First-principles data

gallium nitride (GaN), vacancy-beryllium pair (VGa–BeGa), q = -1, S = 3/2, approximately C1 symmetry
functional: HSE06
net unpaired spin on all beryllium atoms combined: 0.00 electrons
net unpaired spin on all gallium atoms combined: -0.04 electrons
net unpaired spin on all nitrogen atoms combined: 3.04 electrons

4H-silicon carbide (space group #186), magnesium-beryllium pair (MgSi–BeSi), 4H polytype, charge 0, spin 1, on the hexagonal site of Si and the hexagonal site of Si, about C1 symmetry
functional: r2SCAN on HSE06 geometries
remark: may be spin-contaminated
net unpaired spin on all beryllium atoms combined: -0.02 electrons
net unpaired spin on all carbon atoms combined: 1.86 electrons
net unpaired spin on all magnesium atoms combined: 0.12 electrons
net unpaired spin on all silicon atoms combined: 0.03 electrons

β-gallium oxide, carbon-beryllium pair (CO–BeGa), charge state 0, S = 1/2, at the Ga site coordinated by 4 O (mean bond length 1.84 Å) and the O site coordinated by 3 Ga (mean bond length 1.87 Å), approximately C1 symmetry
functional: HSE06
remark: this charge is never the stable one
net unpaired spin on all beryllium atoms combined: 0.07 electrons
net unpaired spin on all carbon atoms combined: 0.72 electrons
net unpaired spin on all gallium atoms combined: 0.04 electrons
net unpaired spin on all oxygen atoms combined: 0.16 electrons

cubic carbon (C) (space group #227), oxygen-beryllium pair (OC–BeC), q = +1, S = 1/2, approximate Cs symmetry
functional: HSE06
net unpaired spin on all beryllium atoms combined: 0.11 electrons
net unpaired spin on all carbon atoms combined: 0.88 electrons
net unpaired spin on all oxygen atoms combined: 0.01 electrons